Within r2SCAN+U, F7LaMn (space group P21/c) is found to have a nearest-neighbour Mn–F distance of 1.80 Å and a nearest-neighbour La–F distance of 2.31 Å.

O6SbTiY (space group P312) was studied in r2SCAN, where its nearest-neighbour Ti–O distance equals 1.97 Å, its nearest-neighbour Sb–O distance equals 1.98 Å and its nearest-neighbour Y–O distance equals 2.31 Å.

AuBiSe2Y4 (space group P2/m) was studied in r2SCAN+rVV10, where its nearest-neighbour Y–Se distance equals 2.87 Å, its nearest-neighbour Y–Au distance equals 2.95 Å and its nearest-neighbour Y–Bi distance equals 3.05 Å.

Sc3Mg2Cu3 (space group Immm) was studied in r2SCAN, where its nearest-neighbour Mg–Cu distance equals 2.70 Å and its nearest-neighbour Sc–Cu distance equals 2.73 Å.

Within r2SCAN, Fe3Sn2Ti2 (space group R3m) is found to have a nearest-neighbour Fe–Sn distance of 2.58 Å and a nearest-neighbour Ti–Fe distance of 2.60 Å.

BO9V5 (space group Cmc21) was studied in r2SCAN+U, where its nearest-neighbour B–O distance equals 1.35 Å and its nearest-neighbour V–O distance equals 1.84 Å.

C12H16Te2 (space group P21) was studied in r2SCAN+rVV10, where its nearest-neighbour C–H distance equals 1.09 Å, its shortest C–C bond length equals 1.21 Å and its nearest-neighbour C–Te distance equals 2.03 Å.

Within r2SCAN, Ca2MnH6 (space group Fm-3m) is found to have a nearest-neighbour Mn–H distance of 1.65 Å and a nearest-neighbour Ca–H distance of 2.50 Å.